First-principles data

formula, symmetry, functional, remark, maximum local moment m_max [μ_B], magnetization [T], energy change from FM to the most stable non-FM ordering [meV per magnetic atom]
ReCl5, C2221, r²SCAN+rVV10, the magnetic order is undecided, 1.15, 0.16, 1